According to HSE, a missing C atom near the Al$_2$O$_3$/4H-SiC(0001) interface (Al$_2$O$_3$ on silicon-face (0001) 4H-SiC, site in the SiC 4.0 Å away from interface 1, with 4 nearest-neighbour Si) (remark: one site in one model; this method missed its lab check) has a vertical level above valence band of 4H-SiC (charge +2 to +1) of 2.09 eV, a relaxation energy after the vertical transition (charge +2 to +1) of 0.58 eV, a vertical level above valence band of 4H-SiC (charge +1 to +2) of 0.81 eV, a relaxation energy after the vertical transition (charge +1 to +2) of 0.70 eV and a mass-weighted displacement ΔQ between the charge states (+2/+1) of 2.2 amu^½ Å.
At the HSE level, the H interstitial near the SiO$_2$/4H-SiC(1-100) interface (on the a-SiO$_2$ side, 1.8 Å from interface 2, bonds to O: 1 at charge +1, 1 at charge -1) (remark: one site in one model; involves a charge that breaks a bond of the interface's own; the H stays a proton, with its electrons on the stack's own atoms; this method missed its lab check) shows a vertical level above valence band of 4H-SiC (charge 0 to -1) of 2.52 eV, a relaxation energy after the vertical transition (charge 0 to -1) of 1.02 eV, a vertical level above valence band of 4H-SiC (charge -1 to 0) of 0.63 eV, a relaxation energy after the vertical transition (charge -1 to 0) of 0.88 eV and a mass-weighted displacement ΔQ between the charge states (0/-1) of 2.3 amu^½ Å.